Calculated properties

compound	system	functional	remark	result
superlattice of alternating rutile TiO$_{2}$ and HfO$_{2}$ layers in the (100) orientation	5 and 1 cation planes in turn, stress-free, space group P2, the ideal rutile cell's axes	r²SCAN+rVV10	not checked against measurements; the rutile cell can't hold a distortion that may lower it; functionals disagree on whether it's polar; undoped rutile TiO2 comes out much too soft	average polar displacement of Ti along a 0.000 angstrom; average Ti polar off-centering along b 0.000 angstrom; mean polar off-centring of titanium along the c axis 0.058 angstrom
As-substituted 4H-SiC (P63mc, dopant concentration 7.6×10²⁰ cm⁻³, 1.56% of C positions)	periodic array of neutral dopants, site beside 4 Si (hexagonal), at the undoped r2SCAN lattice, site symmetry 3m, no spin-orbit coupling	r2SCAN	the same calculation in HSE06 missed its lab check; another form is close in energy, and other methods may prefer it	theoretical energy gap change due to doping, between the band edges of host character -0.107 eV
one N atom replacing one O atom in amorphous In-Ga oxide (In:Ga atomic ratio 2:1)	mean over sites	r2SCAN	a learned potential made the glass; not checked against measurements, and a related check on crystals missed; a single hole may be bound too weakly	(+/0) charge transition level below the CBM 0.53 eV; (0/-) charge transition level below the CBM 0.30 eV; (+/0) charge transition level above the VBM 0.92 eV; (0/-) charge transition level above the VBM 1.16 eV
AlCl3(ads) on clean W(110)	molecular adsorption, coverage 0.88 nm⁻²	r²SCAN+rVV10	at best metastable, as a reacted form is lower in r2SCAN+rVV10	shortest bond from adsorbate Al to surface W 2.70 angstrom; shortest bond from adsorbate Cl to surface W 2.56 angstrom; largest Al-Cl bond length change, adsorbed minus free molecule 0.197 angstrom